Crystal & Symmetry & System & Functional & Remark & Result \\
\hline
OH-terminated amorphous InGaZnO₄ (6.9 OH nm⁻²) & - & surface O atom (bonded to In and Zn, and to B of the adsorbate; 0.5 Å below the adsorbate-free surface's top heavy atom) beside the adsorbed product of the step O-H* + O-BCl2* → (O)2BCl* + HCl (earlier: BCl3 binds at O-H and loses Cl as HCl), coverage 0.86 per nm² & PBEsol ΔSCF on r2SCAN+rVV10 geometries & its lab check passed, but had no case like this; one small patch, and a learned potential made the glass; the surface is metastable, as it has a lower form; the product may have lower forms & core-level O 1s binding energy (from the vacuum level of the adsorbate-free surface, calibrated to one measured line) 535.66 eV; core-level O 1s binding-energy shift (relative to the substrate's own line) 1.02 eV \\
α-cristobalite SiO2(101) with 4.9 single silanols per nm² & - & gain peak (mostly the C-C stretch of CH bonded to two C and Hf) in the infrared difference spectrum (after less before, reacting groups only, field normal to the surface, 20 cm-1 line width) of the step O-H* + Hf(MeCp)2Me(OMe) → O-Hf(MeCp)Me(OMe)* + MeCpH, 1.6 nm² cell & r2SCAN+rVV10 & such values missed their lab check in r2SCAN+rVV10; the product may have lower forms & harmonic wavenumber 1522 cm-1 \\
4H-silicon carbide & - & Si_C–Si_C center, 4H polytype, charge +2, on the C site with 4 Si at 1.88 to 1.90 Å, atom: C with 4 Si at 1.89 to 1.92 Å, 3.3 Å from the defect & r2SCAN ΔSCF & such values missed their lab check & core-level C 1s binding-energy shift (relative to the same site in the perfect crystal) 0.97 eV; core-level C 1s binding-energy shift (relative to the mean over C's sites in the perfect crystal) 0.94 eV; initial-state part of the C 1s shift (relative to the same site in the perfect crystal) 1.17 eV; final-state (screening) part of the C 1s shift (relative to the same site in the perfect crystal) -0.20 eV \\
monoclinic HfO2 & P21/c & N on O's site next to Ti on Hf's site, charge +2, spin 1/2, on the O site with 3 Hf at a mean 2.08 Å, about C1 symmetry, nucleus: O with 1 Ti at 1.93 Å and 2 Hf at 2.13 to 2.20 Å, 2.46 Å from the atom with the most spin & r2SCAN on HSE06 geometries & - & quadrupole coupling eQVzz/h of ¹⁷O -1.68 MHz; net spin on the atom (in its Voronoi cell) 0.063 electrons \\
F adatom on Au(111) & - & - & r2SCAN+rVV10 & - & distance to the nearest Au atom (at the easiest hop's saddle) 2.28 Å; height above the clean surface's outermost atom (at the easiest hop's saddle) 1.58 Å; Bader charge (at the easiest hop's saddle) -0.66 e; magnitude of its Hirshfeld spin moment (at the easiest hop's saddle) 0.00 μB \\
amorphous In-Ga oxide (In:Ga = 1:2) & - & O atom (bonded to 1 In and 2 Ga; to 2 In and 2 Ga without the defect; 3.95 Å from the defect) at interstitial H (charge -1; as H on metal; nearest metals In at 1.8 Å, In at 2.0 Å, Ga at 2.7 Å, Ga at 2.9 Å and Ga at 3.0 Å) & r²SCAN & not checked against measurements; a learned potential made the glass; usually not the lowest form at this charge; without the cell's charged background, about 0.2 eV higher per unit of positive charge; with the core hole its sign may differ & initial-state O 1s binding-energy shift (relative to its element's mean in the defect-free film) -0.10 eV; initial-state O 1s binding-energy shift (relative to the same atom without the defect) -0.09 eV \\
amorphous In-Ga-Zn-O (In:Ga:Zn = 4:2:3) & - & O atom (neighbours In at 2.05 Å (which has 5 O), In at 2.06 Å (5 O), In at 2.14 Å (5 O); 2.54 Å from the defect) at an O vacancy with one H 3.5 Å away (charge -1; as H on metal; the missing O was bonded to 3 In and 1 Zn; the metals nearest to the vacant site are In at 1.9 Å, In at 2.2 Å, In at 2.2 Å, In at 2.4 Å and Zn at 2.9 Å) & LAK ΔSCF on r2SCAN geometries & not checked against measurements; a learned potential made the glass; it may ionize in a larger cell; metals trap two of the electrons, and in HSE06 such forms are almost never as stable as charge +1; without the cell's charged background, about 0.2 eV higher per unit of positive charge & core-level O 1s binding-energy shift (relative to its element's mean in the defect-free film) -1.75 eV \\
a-GaZnO (Ga:Zn = 2:1) & - & Zn atom (bonded to 4 O; 3.35 Å from the defect) at interstitial H (charge -1; as a hydroxyl; nearest metals Ga at 2.5 Å, Ga at 2.5 Å, Ga at 2.6 Å, Ga at 3.0 Å and Ga at 3.1 Å) & HSE06 on r2SCAN geometries & such values missed their lab check; a learned potential made the glass; metals trap two of the electrons; includes a lasting rearrangement of the glass & quadrupole coupling C_Q of ⁶⁷Zn 17.3 MHz \\
corundum (alumina) & - & Ge_Al–V_Al center, charge -1, spin 1/2, about C1 symmetry, nucleus: Ge with 6 O at 1.84 to 1.95 Å, part of the defect, 7.94 Å from the atom with the most spin & DD-PBE0 on HSE06 geometries & the isotropic part lacks core polarization & isotropic ⁷³Ge hyperfine coupling a 0.11 MHz; axial ⁷³Ge hyperfine coupling b (A∥ = a + 2b) -0.02 MHz \\
C DB with three Si nearest neighbours near the interface of SiO₂/4H-SiC, polar faces & - & 0.8 Å into the 4H-SiC from interface 2, the C face, (000-1), of 4H-SiC against SiO2, total charge -1, reaction: C-H + H in a bond of the channel → bare C + H2 & HISS + transition-state theory with a kT/h prefactor & one path at one site in one model; the bonds that change differ from those named; more than one step, with one saddle converged; only one step of a longer route, starting from an intermediate; the bond breaks after this top; the same calculation in HSE06 missed its lab check & log10 of the zero-point-corrected forward rate per second (at 125 °C) -35.4; log10 of the zero-point-corrected forward rate per second (at 400 °C) -15.4; log10 of the zero-point-corrected reverse rate per second (at 125 °C) -18.4; log10 of the zero-point-corrected reverse rate per second (at 400 °C) -5.4 \\
aqueous cleavage of the Ge-Si bond of GeH2-Si on an edge of a ten-atom cage cut from silicon and capped with H, as on a (100) face, with Si elsewhere (a cluster model of SiGe) by F⁻ & - & 3 further explicit waters, etchant at 1 mol/L, direct path with no adduct & ωB97M-V/SMD//B3LYP-D4 & this method missed its lab check; ωB97M-V's barriers for Ge and SiGe are far above those from measured etch rates & gas-phase electronic part of the Gibbs energy barrier at 25 °C 22.6 kJ/mol; continuum solvation part of the Gibbs energy barrier at 25 °C 85.3 kJ/mol; zero-point part of the Gibbs energy barrier at 25 °C -7.1 kJ/mol; thermal enthalpy part of the Gibbs energy barrier at 25 °C 0.4 kJ/mol; entropic (-TΔS) part of the Gibbs energy barrier at 25 °C 55.5 kJ/mol \\
B diffusion along the coincidence interface of Mo(001) with TiN(001) & - & matched at 8:9 surface cells, rotated by 45°, TiN strained by -0.7% and -0.7% & r²SCAN & this method missed its lab check; an idealized interface & activation energy including any defect formation (along [010]) 1.71 eV; activation energy including any defect formation (along [-100]) 1.71 eV; activation energy in the easiest direction minus the bulk's 0.42 eV; activation energy in the easiest direction minus the bulk's, plus the segregation energy -2.54 eV \\
Si₀.₅Ge₀.₅(100)(2×1) with two H per dimer (one on each atom) & - & etch step (*Ge)GeH3 → *GeH + GeH2(g) (GeH2 leaving; once the site has reacted with 2 H2), 1.22 nm² cell & RPBE//r2SCAN+rVV10 & r2SCAN+rVV10 missed its lab check on desorption; may include the relief of strain in an etched pit; one random arrangement of the alloy & reaction energy (to the separated products) 1.39 eV \\
zinc-blende ZnS & F-43m & Ca on Zn's site, with the pure elements as reservoirs & rev-vdW-DF2 with HSE06 band edges & not checked against measurements & formation energy with Fermi level in mid gap -1.50 eV; most stable charge with Fermi level in mid gap 0.00 e \\
Si(100)-(2×1) with every dimer capped by one OH and one H, the OH groups aligned on one side of the row & - & Al atom (bonded to 3 N, and to O of the surface) of intact adsorbed Al(NMe2)3, coverage 0.85 per nm² & r2SCAN ΔSCF on r2SCAN+rVV10 geometries & not checked against measurements; the surface is metastable, as it has a lower form; at best metastable, as a reacted form is lower & core-level Al 2p3/2 binding-energy shift (relative to Al bonded to 3 N in gaseous Al(NMe2)3) -1.19 eV; initial-state part of the Al 2p3/2 shift (relative to Al bonded to 3 N in gaseous Al(NMe2)3) -0.09 eV; final-state (screening) part of the Al 2p3/2 shift (relative to Al bonded to 3 N in gaseous Al(NMe2)3) -1.10 eV \\
amorphous In-Ga-Zn-O (In:Ga:Zn = 10:1:1) & - & O atom (bonded to 4 In; 3.72 Å from the defect) at interstitial H (charge -1; as H on metal; nearest metals Ga at 1.6 Å, In at 2.9 Å, In at 3.1 Å, Zn at 3.2 Å and In at 3.3 Å) & LAK on r2SCAN geometries & such values missed their lab check; a learned potential made the glass; the structure isn't a minimum in HSE06; usually not the lowest form at this charge & quadrupole coupling C_Q of ¹⁷O 2.38 MHz \\
a-GaZnO (Ga:Zn = 1:5) & - & Zn atom (neighbours O at 1.86, 1.90 and 1.99 Å; nearest metal Zn at 2.85 Å; 2.22 Å from the defect) at an O vacancy (charge +2; the missing O was bonded to 1 Ga and 3 Zn; nearest metals Zn at 2.2 Å, Zn at 2.4 Å, Zn at 2.8 Å, Ga at 2.9 Å and Ga at 3.1 Å) & r²SCAN & not checked against measurements; a learned potential made the glass; includes a lasting rearrangement of the glass; without the cell's charged background, about 0.2 eV higher per unit of positive charge; with the core hole its sign may differ & initial-state Zn 1s binding-energy shift (relative to its element's mean in the defect-free film) 1.44 eV; initial-state Zn 1s binding-energy shift (relative to the same atom without the defect) 0.84 eV \\
the reaction SiH3CH3* → SiH2CH3* + H* on Si-terminated TaSi2(10-12) precovered with 7.9 Br per nm² & - & 1.53 nm² cell & harmonic transition-state theory on RPBE//rev-vdW-DF2 & the layer has a lower arrangement that the search missed; the surface itself rearranges; the layer rearranges into a higher form than its reference, and a lower one may exist; may include a further rebuilding of the surface; only an estimate, as no saddle converged & log10 of the reaction probability per collision from the gas (300 °C, if the layer doesn't block it) -21.6 \\
a-GeS₂ & - & one HCl molecule, at one cell's bottleneck, centred 2.56 Å from the nearest atom of the undisturbed glass, closest contact H to S 1.97 Å & transition-state theory on r2SCAN+rVV10 & not checked against measurements; a learned potential made the glass; for the intact gas, which may also react with the glass; uncertain by an order of magnitude or more; a real film may be far more permeable & log10 of the permeability in mol/(m s Pa) (that cell's, dilute gas, 200 °C) -22.0; log10 of the permeability in mol/(m s Pa) (that cell's, dilute gas, 400 °C) -20.0 \\
gaseous SnMe3(OSiH3) & - & name: trimethyl(siloxo)tin & binary-encounter-Bethe (BEB) theory on G0W0 levels//ωB97X-D3(BJ) & not checked against measurements & total electron-impact ionization cross section at 12 eV 0.577 Å²; total electron-impact ionization cross section at 15 eV 2.55 Å²; total electron-impact ionization cross section at 20 eV 7.33 Å²; total electron-impact ionization cross section at 30 eV 13.8 Å²; total electron-impact ionization cross section at 50 eV 18.7 Å²; total electron-impact ionization cross section at 70 eV 19.5 Å² \\
clean silver (111) surface & - & ordered monolayer of the amine C10H6F17N (R-NH2 → RNH2*, R = 1H,1H,2H,2H-perfluorodecyl), 2.32 molecules per nm², 1 per cell & rev-vdW-DF2 & - & number of gauche bonds in the tails 0 per cell; mean number of bonds to the surface 1 per molecule; bond length from the molecule's N to the surface's Ag 2.43 Å \\
gas-phase reaction Al(CH₃O)F₂ + CH₃OH → Al(CH₃O)₂F + HF & - & - & ωB97X-D3(BJ) & - & Al-O distance (new bond in the first product) 1.68 Å; Al-O Mayer bond order (new bond in the first product) 1.20; Hirshfeld charge on the Al in the first product 0.75 e; H-F distance (new bond in the second product) 0.93 Å; H-F Mayer bond order (new bond in the second product) 0.97 \\
amorphous In-Ga-Zn oxide (In:Ga:Zn = 5:1:6) & - & In atom (bonded to 6 O; 3.76 Å from the defect) at an O vacancy (charge 0; the missing O was bonded to 1 In and 3 Zn; nearest metals In at 1.8 Å, Zn at 1.9 Å, Zn at 2.1 Å, Zn at 2.7 Å and Zn at 3.7 Å) & HSE06 on r2SCAN geometries & such values missed their lab check, which had only other elements; a learned potential made the glass & quadrupole coupling C_Q of ¹¹⁵In 203 MHz \\
the gas-phase dissociative electron attachment e⁻ + WF5(NiPr2) → WF4(NiPr2)⁻ + F & - & - & PBE0-D3(BJ)//ωB97X-D3(BJ) & not checked against measurements & thermochemical threshold energy at 0 K 2.98 eV \\